DFT results

Q: What does r²SCAN+rVV10//rev-vdW-DF2 give for NH2 on Cl-precovered Rh(111) (6.0 Cl/nm²) (1.01 nm² cell) (remark: the same calculation in rev-vdW-DF2 missed its lab check on clean surfaces; the slab's lower magnetic state isn't used)?
A: The formation energy referenced to gas-phase NH3 and H2 is -0.30 eV and the ΔΔE_ads vs. clean surface (positive = weaker binding) is 0.27 eV.

Q: What does optB88-vdW//rev-vdW-DF2 give for CH3CH2CH2CH2* dissociation to CH3CH2CHCH2* + H* at the (10-15) surface of ruthenium (remark: not checked against measurements)?
A: The energy change of the surface reaction, each species adsorbed on its own is -0.61 eV.

Task: estimate the r2SCAN meta-GGA result for m-ZrO2 (110) twin boundary (remark: from thin grains and few k-points, so it can be tenths of an eV off; the two grains' band edges are offset, which narrows the gap; a lower structure may exist).
Answer: theoretical E_gap 4.25 eV

Q: What does r²SCAN on HSE06 geometries give for F on C's site next to interstitial F in 4H-SiC (P63mc) (4H polytype, charge +1, spin 1/2, on the quasi-cubic site of C, about C1 symmetry, nucleus: C with 4 Si at 1.88 to 1.89 Å, 6.52 Å from the atom with the most spin) (remark: probably depends on the cell's size; in a test radical the isotropic part was over 25% off the all-electron value)?
A: The isotropic ¹³C hyperfine coupling constant is 17.9 MHz and the b(¹³C) (where A∥ = a + 2b) is 0.80 MHz.

Q: What does optB88-vdW//rev-vdW-DF2 give for SiH4* → SiH3* + H* on the Si-terminated Mo5Si3(110) surface (remark: the same calculation in rev-vdW-DF2 missed its lab check; it probably has a faster way to split; only an estimate, as no saddle converged)?
A: The activation energy (E_a) relative to the adsorbed reactant state is 0.16 eV and the transition-state level on the energy profile, with the gas-phase reactant as zero is -0.84 eV.

Q: What does LAK on r²SCAN geometries give for an O atom (bonded to 3 In and 1 Zn; 3.81 Å from the defect) at interstitial H (charge +1; as a hydroxyl; nearest metals Zn at 2.4 Å, In at 2.6 Å, In at 2.7 Å, Ga at 2.9 Å and In at 3.4 Å) in low-density non-crystalline InGaZnO4 (mass density 5.53 g/cm³) (remark: such values missed their lab check; a learned potential made the glass; includes a lasting rearrangement of the glass)?
A: The ¹⁷O C_Q is -2.97 MHz.

Task: estimate the ωB97X-D3(BJ) result for gaseous RuFCl2 (name: dichlorofluororuthenium).
Answer: ZPVE 0.110 eV

Task: estimate the r²SCAN with semicore states result for a Zn atom (bonded to 4 O at 1.94 to 1.98 Å) in amorphous indium zinc oxide with an atomic In:Zn ratio of 1:3 (defect-free, quenched sample 1) (remark: such values missed their lab check; a learned potential made the glass).
Answer: ⁶⁷Zn NMR quadrupolar coupling parameter C_Q -11.7 MHz